First-principles data

* tetragonal LaMn$_{2}$Si$_{2}$ (#139), under biaxial strain of +1.5% in the (001) plane: PET-OMat-S (machine-learned potential) energy relative to the unstrained cell 3.571 meV/atom, mean in-plane stress, positive in tension 2.245 GPa
* orthorhombic SnSiO$_{4}$ (#65), uniaxial [100] strain of +0.5%: PBE energy relative to the unstrained cell 0.251 meV/atom, uniaxial stress, positive in tension 1.862 GPa
* trigonal AlBN$_{2}$ (#156), under biaxial strain of -1.2% in the (0001) plane: PBE energy relative to the unstrained cell 4.209 meV/atom, mean in-plane stress, positive in tension -6.755 GPa
* tetragonal molybdenum monoboride, under biaxial strain of +3% in the (100) plane: PET-OMAD-S (machine-learned potential) energy relative to the unstrained cell 27.91 meV/atom, mean in-plane stress, positive in tension 13.99 GPa
* rhombohedral MgZnO$_{2}$ (#166), under biaxial strain of -4.5% in the (0001) plane: SevenNet-0 (machine-learned potential) energy relative to the unstrained cell 42.30 meV/atom, mean in-plane stress, positive in tension -16.48 GPa
* Ni2P (P-62m), -1.2% uniaxial strain along [0001]: PBE (remark: doubtful) energy relative to the unstrained cell 0.339 meV/atom
* orthorhombic TaNbP$_{2}$ (#25), biaxially strained by -3% in the (001) plane, cell otherwise fixed: PET-OMAD-S (machine-learned potential) energy relative to the unstrained cell 45.06 meV/atom, mean in-plane stress, positive in tension -16.64 GPa
* monoclinic Sn$_{5}$Si$_{3}$ (#8), under +1.5% shear between [010] and [001]: optB88-vdW energy relative to the unstrained cell 0.618 meV/atom, shear stress 0.444 GPa
* monoclinic Pt$_{2}$Co$_{2}$GeSi$_{3}$ (#6), under biaxial strain of -1.2% in the (001) plane: PET-MAD-S 1.6 (machine-learned potential) energy relative to the unstrained cell 3.741 meV/atom, mean in-plane stress, positive in tension -3.709 GPa
* tetragonal VTiCN (#123), uniaxial [001] strain of -1%: PBEsol (remark: doubtful) energy relative to the unstrained cell 1.879 meV/atom
* orthorhombic Ti$_{2}$WGe$_{6}$ (#21), under biaxial strain of +1.5% in the (001) plane: MACE-MPA-0 (machine-learned potential) energy relative to the unstrained cell 5.429 meV/atom, mean in-plane stress, positive in tension 3.613 GPa
* monoclinic GeSiO$_{4}$ (#4), uniaxial strain ∥ [100]: +3%, transverse dimensions constant: SevenNet-l3i5 (machine-learned potential) energy relative to the unstrained cell 2.256 meV/atom, uniaxial stress, positive in tension 1.536 GPa
* rhombohedral TiRuO$_{3}$ (#161), uniaxial strain ∥ [0001]: +2%, transverse dimensions constant: MACE-MPA-0 (machine-learned potential) energy relative to the unstrained cell 4.705 meV/atom, uniaxial stress, positive in tension 7.008 GPa
* InAlN2 (Cm), -1.2% biaxial strain in the (100) plane: PBEsol energy relative to the unstrained cell 4.170 meV/atom, mean in-plane stress, positive in tension -4.044 GPa
* trigonal GaAlN$_{2}$ (#156), under +4.5% shear between [11$\bar{2}$0] and [1$\bar{1}$00]: MACE-MPA-0 (machine-learned potential) energy relative to the unstrained cell 7.425 meV/atom, shear stress 4.762 GPa
* rhombohedral Ti$_{3}$Nb$_{2}$CN$_{4}$ (#160), uniaxial [0001] strain of -1%: PET-OMAD-S (machine-learned potential) energy relative to the unstrained cell 0.927 meV/atom, uniaxial stress, positive in tension -2.897 GPa
* monoclinic GePb$_{3}$C$_{3}$Sn (#6), biaxially strained by +2% in the (100) plane, cell otherwise fixed: MACE-MPA-0 (machine-learned potential) energy relative to the unstrained cell 8.563 meV/atom, mean in-plane stress, positive in tension 3.020 GPa
* MoSeTe, 2D form, in-plane uniaxial ε = -1.2%, ⊥ shortest lattice translation: Stillinger-Weber (force field) energy relative to the unstrained cell 1.398 meV/atom, uniaxial stress, positive in tension -1.093 N/m
* trigonal PbIrPAs (#156), under biaxial strain of +2% in the (0001) plane: PET-OMat-S (machine-learned potential) energy relative to the unstrained cell 2.831 meV/atom, mean in-plane stress, positive in tension 0.987 GPa
* rhombohedral germanium selenide, biaxially strained by +2% in the (0001) plane, cell otherwise fixed: PBE energy relative to the unstrained cell 6.699 meV/atom, mean in-plane stress, positive in tension 2.217 GPa
* orthorhombic Fe$_{3}$Ni$_{3}$AlSb (#38), biaxially strained by +1.5% in the (001) plane, cell otherwise fixed: SevenNet-l3i5 (machine-learned potential) energy relative to the unstrained cell 5.637 meV/atom, mean in-plane stress, positive in tension 4.621 GPa
* rhombohedral Hg$_{2}$SeTe (#160), under biaxial strain of +1% in the (10$\bar{1}$0) plane: LDA energy relative to the unstrained cell 1.170 meV/atom, mean in-plane stress, positive in tension 0.622 GPa
* SnGe13 (Cm), -3% biaxial strain in the (010) plane: SevenNet-l3i5 (machine-learned potential) energy relative to the unstrained cell 13.14 meV/atom, mean in-plane stress, positive in tension -2.876 GPa
* hexagonal InGaSSe (#187), under biaxial strain of -0.75% in the (0001) plane: PBE+D3(BJ) energy relative to the unstrained cell 0.869 meV/atom, mean in-plane stress, positive in tension -0.741 GPa